PBEsol predicts that Co4Ni5Cu (space group Cm) has an electronic density of states near the Fermi level (within about 0.4 eV) of 1.148 states/eV per atom, a spin polarization near the Fermi level of -64.67 % and a maximum spin magnetic moment on a single atom of 1.710 μ_B.

TPSS gives a neutral platinum vacancy defect in tetragonal Ir$_{3}$PtAl$_{4}$ (space group P4/mmm) (32-atom simulation cell, with respect to the elemental phases) (remark: doubtful: it includes the strain energy of another functional's geometry) a ΔE$_{f}$ of 1.84 eV.

rev-vdW-DF2 predicts that lutetium incorporated on the silver sublattice in monoclinic silver carbonate (x_Lu = 12.5%) has a theoretical widest DOS gap near the Fermi level E$_{F}$ of 0.764 eV and a theoretical HOMO-LUMO energy gap ΔE$_{HL}$ of 0.764 eV. In the lab, undoped Ag2CO3 (monoclinic, P21/m) shows a band gap of 2.5 eV.

PBEsol gives Pt substituting for Mn in Li2MnF5 (space group C2/c) (1 in 4) a total magnetic moment per cell of 3 μ_B and a maximum spin magnetic moment on a single atom of 3.139 μ_B.

r²SCAN+SOC predicts that orthorhombic HfTi$_{7}$C$_{2}$N$_{2}$ (space group Pmm2) has an electronic density of states near the Fermi level (within about 0.4 eV) of 0.528 states/eV per atom.

PBEsol predicts that a film with its surfaces parallel to the (110) planes of TiTaWAl (~12 Å thick, outermost Al replaced by Ag) has a work function Φ of 4.70 eV.

HSE06 gives a (110)-oriented surface of tetragonal Hf$_{3}$Mn$_{2}$Pd (space group P4/mmm) (6.7 Å slab) (remark: doubtful: it includes the strain energy of another functional's geometry) a surface formation energy of 1.26 J/m2.

MVS predicts that a (100)-oriented surface of orthorhombic GaAlSb$_{2}$ (space group Pca2$_{1}$) (15.0 Å slab) has a theoretical E$_{g}$^dir of 1.121 eV.

MACE-MPA-0 (machine-learned potential) predicts that rhombohedral Ga$_{4}$BAs$_{3}$Sb$_{2}$ (space group R3m) has a bulk modulus K of 63 GPa.

HSE06 predicts that a (110)-oriented surface of monoclinic Ba$_{4}$AuAg$_{2}$ (space group C2/m) (13.8 Å slab) has a work function Φ of 2.34 eV.

LDA predicts that monoclinic Ir$_{3}$Al$_{4}$ (space group C2/m) has an electronic density of states near the Fermi level (within about 0.4 eV) of 0.390 states/eV per atom.

N12 gives a (10$\bar{1}$0)-oriented surface of trigonal HfPd$_{3}$Al$_{2}$ (space group P$\bar{3}$m1) (7.7 Å slab) a work function Φ of 3.39 eV.

PBEsol gives gold incorporated on the ruthenium sublattice in trigonal RuRh$_{2}$Ga$_{3}$ (space group P$\bar{3}$m1) (x_Au = 16.7%) an electronic density of states near the Fermi level (within about 0.4 eV) of 0.247 states/eV per atom.

HSE06 gives tin incorporated on the indium sublattice in cubic Pd$_{3}$In (space group Pm$\bar{3}$m) (1 out of 8) an electronic density of states near the Fermi level (within about 0.4 eV) of 0.511 states/eV per atom.

SCAN predicts that scandium incorporated on the titanium sublattice in cubic TiMoMn$_{4}$ (space group F$\bar{4}$3m) (1 out of 4) (remark: doubtful: it includes the strain energy of another functional's geometry) has a substitution energy E$_{sub}$ of 0.76 eV.

EAM (force field) gives rhombohedral Ti$_{2}$CoAl (space group R3m) (remark: doubtful: it relaxed to a cell whose proportions differ from the given one's by over 8%) a cell volume per atom of 15.9 Å^3/atom.

HSE06 predicts that ruthenium incorporated on the rhodium sublattice in trigonal RhAuSn$_{2}$ (space group P$\bar{3}$m1) (1 out of 9) has an electronic density of states near the Fermi level (within about 0.4 eV) of 0.391 states/eV per atom.

LDA gives indium incorporated on the tin sublattice in hexagonal YZnSn (space group P6$_{3}$/mmc) (1 out of 12) an electronic density of states near the Fermi level (within about 0.4 eV) of 0.201 states/eV per atom.

r²SCAN+rVV10 predicts that a (110)-oriented surface of cubic TiRuFeGe (space group F$\bar{4}$3m) (6.2 Å slab) (remark: doubtful) has a maximum spin magnetic moment on a single atom of 2.459 μ_B.

MACE-MPA-0 (machine-learned potential) predicts that bismuth incorporated on the antimony sublattice (site 4 of 7) in monoclinic In$_{5}$Al$_{3}$PSb$_{7}$ (space group Pm) (1 out of 14) has a substitution energy E$_{sub}$ of 0.37 eV.

evGW0@PBEsol gives α-magnesium chloride (space group R$\bar{3}$m) a theoretical band gap of 8.36 eV. Experimentally, MgCl2 (R-3m) has a band gap of 9.2 eV.

SevenNet-l3i5 (machine-learned potential) gives monoclinic CuAl$_{11}$ (space group C2/m) (remark: without LO-TO splitting) an ω$_{max}$(Γ) of 281 1/cm.

PBEsol predicts that monoclinic LaZrNbN$_{3}$ (space group P2$_{1}$/m) has a bulk modulus K of 223 GPa.

PET-OMat-S (machine-learned potential) predicts that tetragonal Fe$_{2}$Co$_{4}$CGe$_{2}$ (space group I4/mmm) has a Voigt–Reuss–Hill shear modulus of 95.54 GPa, a Young's modulus (Voigt–Reuss–Hill average) of 246.7 GPa, a C$_{11}$ of 319.9 GPa, a C$_{12}$ of 129.1 GPa, a C$_{13}$ of 136.7 GPa and a C$_{33}$ of 324.6 GPa.